Computed values

We ran DFT-PBEsol on the Mg6SiGe2(0 0 1) surface (Immm) (film thickness 20.2 Å) and found that its mean nearest-neighbour (NN) spacing is 2.729 Å, its film thickness (nucleus to nucleus) is 18.08 Å and its minimum atomic pair distance r_min is 2.686 Å.
When a (110) film of TiSnS4 (≈8-Å-thick layer, indices in the ordered crystal's lattice basis) is calculated with DFT-HSE06, the conduction band minimum below the vacuum level is 5.17 eV.
We ran DFT-PBE on the Ga3P2As(0 1 0) surface (Imm2) (film thickness 11.8 Å) and found that its surface energy σ is 0.74 J/m^2.
When Al3BN4 (P-43m) is calculated with rev-vdW-DF2, the calculated bandgap is 3.43 eV.
When Ga2AlBP4 (Pm) is calculated with DFT-r2SCAN, the enthalpy of formation is -0.40 eV/atom.
When Ge2SSe (P21/m) is calculated with GLLB-SC (remark: doubtful), the direction-averaged hole mass mh (harmonic mean) is 0.528 m0.
We ran MACE-MPA-0 (machine-learned potential) on the (111) surface of CuAu3 (Pm-3m) (6.9 Å film) and found that its surface energy σ is 0.73 J/m^2.
We ran DFT-r2SCAN on a sheet of Si5GeP6 (remark: doubtful: the result may have an error that comes from the set-up or the analysis) and found that its ionization potential is 6.05 eV.